Task: estimate the optB88-vdW result for Na2Ga2S3Se in P3m1 (at 3 GPa).
Answer: V/N 23.0 Å3/atom

Q: What does DFT (LDA) give for Cu$_4$AgLi$_5$ in Cmmm, no. 65?
A: The near-Fermi-level density of states (DOS, window half-width ≈ 0.2 eV) is 0.302 states/eV per atom.

Task: estimate the DFT-PBEsol result for Ga$_2$In$_3$Sc$_3$N$_8$ in P2/m, no. 10.
Answer: static relative permittivity 71.6

Task: estimate the DFT-r2SCAN result for chalcopyrite SnMgAs$_2$.
Answer: Voigt–Reuss–Hill shear modulus 25.23 GPa, Hill Young's modulus E$_H$ 65.46 GPa, stiffness matrix element C11 75.68 GPa, stiffness matrix element C12 42.24 GPa, stiffness matrix element C13 43.74 GPa and stiffness matrix element C33 74.01 GPa

Task: estimate the SCAN result for B$_3$N$_2$As in I-4m2, no. 119 (+2.25% strain along [110], no Poisson relaxation).
Answer: strain energy per atom 6.253 meV/atom and stress along the uniaxial loading direction (positive for tension) 11.27 GPa

Q: What does DFT-HSE06 give for AlIn$_2$GaN$_4$ in Cmmm, no. 65?
A: The V/N is 11.0 Å3/atom.

Q: What does DFT-PBEsol give for NbScS$_4$ in C2/m, no. 12?
A: The V/N is 23.7 Å3/atom.

Q: What does SCAN give for aluminium vanadate (AlVO$_4$) in F-43m, no. 216 (remark: doubtful)?
A: The directional harmonic mean hole mass ⟨1/m$_h$*⟩⁻¹ is 1.781 mₑ.

Q: What does DFT (LDA) give for AlTiSi in P3$_2$12, no. 153 (remark: doubtful: it includes the strain energy of another functional's geometry)?
A: The formation energy is -0.39 eV atom⁻¹.

Task: estimate the DFT-HSE06 result for GaAl2As2Sb in I-4m2 (at 3 GPa).
Answer: calculated minimum vertical band gap 1.938 eV

Q: What does DFT-r2SCAN give for HgLi$_2$SiS$_2$Se$_2$ in C2, no. 5?
A: The V/N is 22.2 Å3/atom.

Task: estimate the DFT-PBEsol result for CoYF$_6$ in R-3, no. 148 (lattice fixed to that of InCoF$_6$).
Answer: frequency of the lowest Γ-point optical mode (negative values denote imaginary frequencies) 119.2 cm^-1